hybrid DFT (HSE06) predicts that CsRbPtH4 in No. 119 (+2% uniaxial strain along [100]) has a calculated smallest direct gap of 3.689 eV, an energy relative to the unstrained cell of 0.330 meV/atom and a uniaxial stress, positive in tension of 0.231 GPa.
TASK gives half-Heusler YNiBi in No. 216 (+1% biaxial strain in the (001) plane) a calculated smallest direct gap of 0.912 eV.
DFT (LDA) gives CO2 in No. 64 (remark: doubtful: the pseudopotential, basis or grid may have caused an error) a calculated smallest direct gap of 7.398 eV.
r2SCAN50 predicts that WO3 in P6322 (on the lattice of TeO3) has a calculated smallest direct gap of 5.923 eV and a median energy of the optical transitions of 8.954 eV. Experiment gives unstrained WO3 (P21/c) a smallest direct gap of 3.5 eV (direct optical gap, photoelectrochemical).
M06-2X predicts that Sn2GeS6 in No. 148 (at 4 GPa) has a calculated smallest direct gap of 4.749 eV.
PBE0 predicts that La2TaNbO8 in C2 (+1.6% biaxial strain in the (100) plane, other dimensions held) has a calculated smallest direct gap of 6.355 eV.
evGW0@r2SCAN gives Na2Se5 in C2/m (+2.25% shear strain between [001] and [010]) a calculated smallest direct gap of 1.854 eV and a median energy of the optical transitions of 3.710 eV.
hybrid DFT (HSE06) gives AgGaSe2O8 in C2/m (+3.6% uniaxial strain along [001]) a calculated smallest direct gap of 3.479 eV, an energy relative to the unstrained cell of 0.708 meV/atom and a uniaxial stress, positive in tension of 0.728 GPa.
hybrid DFT (HSE06) gives alpha-Zn2V2O7 in C2/c a calculated smallest direct gap of 4.358 eV.
hybrid DFT (HSE06) predicts that Cd6STe5 in No. 156 has a calculated smallest direct gap of 1.203 eV and a median energy of the optical transitions of 5.056 eV.
HSE06+D3 gives NOIF4 in I4cm (at 1 GPa) a calculated smallest direct gap of 2.070 eV.
hybrid DFT (HSE06) predicts that Rb2Au2SeS5 in No. 5 has a calculated smallest direct gap of 2.900 eV.
TPSSh predicts that Ge4STe3 in R3m (+1% biaxial strain in the (0001) plane, other dimensions held) has a calculated smallest direct gap of 0.683 eV.
DFT (r2SCAN) gives BaBF5 in No. 31 (+1.5% biaxial strain in the (001) plane, other dimensions held) a calculated smallest direct gap of 8.567 eV.
hybrid DFT (HSE06) gives PbAs2O6 in No. 162 a calculated smallest direct gap of 4.296 eV and a hole mass (harmonic mean over directions) of 0.571 m_e.
r2SCANh predicts that Hf2Zr2S5Se3 in No. 6 has a calculated smallest direct gap of 1.391 eV.
DFT (PBEsol) gives Cd5BeS3Te3 in No. 8 a calculated smallest direct gap of 0.763 eV.
DFT (PBEsol) predicts that LuSb2O4Cl in No. 123 has a calculated smallest direct gap of 1.295 eV.
DD-r2SCANH predicts that anti-Ruddlesden–Popper Ca4As2O (+1.5% biaxial strain in the (100) plane) has a calculated smallest direct gap of 2.411 eV.
DFT (PBEsol) gives Ga5AlP2Sb4 in No. 5 (-2.4% biaxial strain in the (001) plane, other dimensions held) a calculated smallest direct gap of 0.626 eV.
hybrid DFT (HSE06) gives Sc4InY2N7 in No. 166 (at 4.5 GPa) a calculated smallest direct gap of 1.979 eV.
hybrid DFT (HSE06) predicts that CsMg2Cd2As3 in No. 47 has a calculated smallest direct gap of 1.334 eV.
B3PW91 gives Be2Cd3SSe4 in No. 119 a calculated smallest direct gap of 2.286 eV.
B3PW91 gives Ba2AlBiO6 in No. 225 a calculated smallest direct gap of 1.661 eV.
DFT (r2SCAN) gives Ga2Al2NP3 in No. 8 (+2% biaxial strain in the (100) plane, other dimensions held) a calculated smallest direct gap of 0.872 eV.
DFT (r2SCAN) predicts that LuAgS2 in No. 109 (at 6 GPa) has a calculated smallest direct gap of 2.767 eV.
r2SCANh gives phenanthrene (C14H10) (at 1 GPa) a calculated smallest direct gap of 3.430 eV.
DD-RSH-CAM predicts that InVO4 in No. 88 has a calculated smallest direct gap of 4.215 eV.
DD-RSH-CAM gives K2TlPO4 in No. 44 (+1.5% biaxial strain in the (001) plane) a calculated smallest direct gap of 6.815 eV.
BLYP predicts that InGa3Al3As7 in No. 160 (-1.5% biaxial strain in the (0001) plane) has a calculated smallest direct gap of 0.460 eV.
hybrid DFT (HSE06) gives SnBi2ZrO6 in No. 146 (+1.5% shear strain between [0001] and [1-100]) a calculated smallest direct gap of 3.010 eV, an energy relative to the unstrained cell of -0.251 meV/atom and a shear stress of -0.215 GPa.
HSE06+D3(BJ) gives NOFCl2 in No. 14 a calculated smallest direct gap of 3.296 eV.